DFT results

Formula  Symmetry  Functional  Result
Cs4Mg2PbSn  Amm2  r2SCAN + SOC  SOC-corrected r2SCAN band gap 0.44 eV
ScNi4B4  P42/nmc  r2SCAN meta-GGA  unscreened Drude plasma energy 3.94 eV; lowest principal unscreened plasma frequency 3.80 eV; lowest plasmon frequency 20.70 eV; −Re(ε)/Im(ε) at a wavelength of 633 nm 0.07; total solar absorptance of an opaque surface 41 %; visible light transmittance of a 10 nm film 24 %
HfMnPt6  P4/mmm  r2SCAN meta-GGA  orbital-resolved DOS at EF for Hf 5d (eV⁻¹ per Hf atom) 0.21; orbital-resolved DOS at EF for Mn 3d (eV⁻¹ per Mn atom) 0.21; orbital-resolved DOS at EF for Pt 5d (eV⁻¹ per Pt atom) 0.74
La3Sc2Sn3  P63/mcm  r2SCAN meta-GGA  local magnetic moment on La 0.18 Bohr magnetons; local magnetic moment on Sc 0.42 Bohr magnetons; local magnetic moment on Sn -0.06 Bohr magnetons